We ran hybrid DFT (HSE06) on WMoTe$_4$ in P$\bar{6}$m2 and found that its volume is 27.1 Å³ per atom.
When Sc$_2$Tc$_3$Ru(10$\bar{1}$0) in P6$_3$/mmc is calculated with DFT (r2SCAN), the work function is 3.55 eV.
We ran strained cells' levels (r2SCAN, without spin-orbit coupling) on Ga2GeS in I-42d (temperature: 900, bands: hse06, carriers: holes, doping: 19) and found that its holes' deformation potential is 1.2 eV.
When Tb$_2$Ni$_6$CdAl$_8$Si in Cmmm is calculated with DFT (r2SCAN) (remark: 4f moments left out), the magnetic moment is 0.00 μB per atom.
We ran DFT-PBEsol on AlCrZr$_{12}$N$_{16}$ in P4/mmm and found that its volume is 11.9 Å³ per atom.
When ScAsO$_3$ in R$\bar{3}$ (temperature: 300) is calculated with Boltzmann equation in the hybrid HSE06+D3, the mean lattice thermal conductivity at 300 K by the Boltzmann equation in HSE06 is 15.70 W/(m K), the mean width of the phonons, as a share of their frequency, at 300 K by the Boltzmann equation in HSE06 is 1.60 % and the share of the lattice thermal conductivity that is tunnelling between modes at 300 K by the Boltzmann equation in HSE06 is 1.60 %.
We ran linear response in r2SCAN on ThTl$_3$ in Pm$\bar{3}$m and found that its electron-phonon coupling λ in r2SCAN is 0.45.
When Mn$_7$CoBi$_4$Sb$_4$ in C2/m is calculated with DFT (r2SCAN), the largest atomic moment is 4.01 μB, the magnetisation is 0.91 T, the size of the spin polarisation at Fermi level is 19 % and the lead of parallel spins over the best other order is 53 meV per magnetic atom.